{"compound": "Li3AuF6", "space_group": "R3", "method": "r²SCAN", "remark": "doubtful: a missing or small moment may come from starting with too little spin, or none", "density of states within about 0.2 eV of the Fermi level [states/eV per atom]": 1.032}
{"compound": "TaPtSe3Te", "space_group": "Cm", "system": "+2% biaxial strain in the (100) plane", "method": "MS-B86bl", "density of states within about 0.2 eV of the Fermi level [states/eV per atom]": 0.533}
{"compound": "La4O3", "space_group": "I4/mmm", "system": "(001) in-plane biaxial strain of +1%", "method": "GGA-PBEsol", "volume [Å³/atom]": 19.4}
{"compound": "Hf3RhFe2Al3", "space_group": "P-62m", "method": "rev-vdW-DF2", "density of states within about 0.2 eV of the Fermi level [states/eV per atom]": 0.785}
{"compound": "2H-tungsten telluride", "space_group": "P6_3/mmc", "method": "TM", "onset of strong absorption (10 per μm) [eV]": 1.414, "reflectance at 589 nm [%]": 45.06, "refractive index at 589 nm": 4.638, "extinction coefficient at 589 nm": 1.408, "refractive index at 193 nm": 1.602, "extinction coefficient at 193 nm": 1.914}
{"compound": "PtNb2Se6", "space_group": "C2/m", "method": "r2SCAN+rVV10", "density of states within about 0.2 eV of the Fermi level [states/eV per atom]": 0.509}
{"compound": "RhCu3Al4", "space_group": "P4/mmm", "method": "optB88-vdW", "density of states within about 0.2 eV of the Fermi level [states/eV per atom]": 0.341}
{"compound": "Hf4Si5Ge3", "space_group": "Cm", "method": "GGA-PBEsol", "remark": "without LO-TO splitting", "top optical phonon [cm-1]": 388}